First-principles data

Q: What does PW91 give for trigonal PdAgCuIn (11-20) in P3m1 (6.1 Å slab) (remark: doubtful)?
A: The density of states N(E) averaged over approximately E_F ± 0.2 eV is 0.357 states/eV per atom.

Q: What does PBEsol give for tetragonal BaCo2As2 (101) in I4/mmm (11.1 Å slab)?
A: The density of states N(E) averaged over approximately E_F ± 0.2 eV is 0.805 states/eV per atom, the electron spin polarization in an energy window around E_F is -14.25 % and the largest local magnetic moment (spin contribution) is 0.262 Bohr magnetons.

Task: estimate the LDA result for a sheet of NbSn2Se6 in C2/m (2 layers).
Answer: density of states N(E) averaged over approximately E_F ± 0.2 eV 0.226 states/eV per atom

Task: estimate the PBEsol result for orthorhombic WTiSi2 (100) in Imm2 (6.2 Å slab).
Answer: density of states N(E) averaged over approximately E_F ± 0.2 eV 0.623 states/eV per atom

Task: estimate the AM05 result for orthorhombic ordered Ta0.5Nb0.5 in Cmme.
Answer: density of states N(E) averaged over approximately E_F ± 0.2 eV 1.375 states/eV per atom and average electron speed at the Fermi level 4.624 10⁵ m/s

Q: What does PBEsol give for orthorhombic ordered PtGe0.5Si0.5 (100) in Pmma (9.9 Å slab)?
A: The density of states N(E) averaged over approximately E_F ± 0.2 eV is 0.184 states/eV per atom.

Q: What does LDA give for orthorhombic PtPdGeSi (100) in Pmn21 (7.1 Å slab)?
A: The density of states N(E) averaged over approximately E_F ± 0.2 eV is 0.399 states/eV per atom.

Task: estimate the PBEsol+U result for YCu2Er in Fm-3m.
Answer: density of states N(E) averaged over approximately E_F ± 0.2 eV 0.569 states/eV per atom, average electron speed at the Fermi level 4.308 10⁵ m/s, electron spin polarization in an energy window around E_F -4.67 % and largest local magnetic moment (spin contribution) 2.972 Bohr magnetons

Task: estimate the r2SCAN result for a film, in (110) orientation, of Li2GaPTe (thickness ≈ 10 Å, indices referred to the ordered cell) (remark: doubtful).
Answer: density of states N(E) averaged over approximately E_F ± 0.2 eV 0.255 states/eV per atom

Task: estimate the PBE result for cubic TaNiSi (110) in F-43m (9.9 Å slab).
Answer: density of states N(E) averaged over approximately E_F ± 0.2 eV 0.387 states/eV per atom

Task: estimate the r2SCAN result for the (001) surface of Fe in Fm-3m (13.6 Å film) (remark: doubtful).
Answer: density of states N(E) averaged over approximately E_F ± 0.2 eV 1.804 states/eV per atom

Q: What does WC give for a (001) film of WMo (about 13 Å thick ({110} on the underlying cubic axes)) (remark: doubtful: the average over energy may be far from the value at the Fermi level itself, and can even change the other way)?
A: The density of states N(E) averaged over approximately E_F ± 0.2 eV is 0.670 states/eV per atom.

Q: What does PBEsol give for the (010) surface of Ru3Al in Immm (4.3 Å film)?
A: The density of states N(E) averaged over approximately E_F ± 0.2 eV is 1.106 states/eV per atom.

Task: estimate the PBE result for orthorhombic WTiO4 (100) in Cmmm (6.7 Å slab).
Answer: density of states N(E) averaged over approximately E_F ± 0.2 eV 0.422 states/eV per atom

Q: What does rVV10 give for monoclinic ordered Hf0.5Zr0.5SeTe in C2/m?
A: The density of states N(E) averaged over approximately E_F ± 0.2 eV is 0.195 states/eV per atom.

Task: estimate the PBEsol result for a film, in (10-10) orientation, of Ti (ca. 10 Å thick, outermost titanium exchanged for tantalum).
Answer: density of states N(E) averaged over approximately E_F ± 0.2 eV 1.577 states/eV per atom

Q: What does WC give for B27 TiSi (001) (12.5 Å slab)?
A: The density of states N(E) averaged over approximately E_F ± 0.2 eV is 0.800 states/eV per atom.

Q: What does optB88-vdW give for orthorhombic AuCuSn2 (010) in Pnnm (14.6 Å slab)?
A: The density of states N(E) averaged over approximately E_F ± 0.2 eV is 0.406 states/eV per atom.

Task: estimate the PBEsol result for D019 Fe3Ga (0001) in P63/mmc (8.2 Å slab).
Answer: density of states N(E) averaged over approximately E_F ± 0.2 eV 0.825 states/eV per atom, electron spin polarization in an energy window around E_F -42.95 % and largest local magnetic moment (spin contribution) 2.448 Bohr magnetons

Q: What does PBEsol give for the (100) surface of WMoIn2As2 in C2/m (9.3 Å film)?
A: The density of states N(E) averaged over approximately E_F ± 0.2 eV is 0.741 states/eV per atom.

Task: estimate the PBEsol result for orthorhombic Sc2Pt3Si2 (010) in Pbam (4.3 Å slab).
Answer: density of states N(E) averaged over approximately E_F ± 0.2 eV 0.688 states/eV per atom

Q: What does revPBE give for rhombohedral Si2CGe (11-20) in R3m (6.9 Å slab)?
A: The density of states N(E) averaged over approximately E_F ± 0.2 eV is 0.290 states/eV per atom.

Q: What does PBEsol give for monoclinic AlBP2 (100) in C2/m (5.9 Å slab)?
A: The density of states N(E) averaged over approximately E_F ± 0.2 eV is 0.250 states/eV per atom.

Q: What does r2SCAN give for NiAs-type VP (11-20) (12.4 Å slab)?
A: The density of states N(E) averaged over approximately E_F ± 0.2 eV is 0.820 states/eV per atom.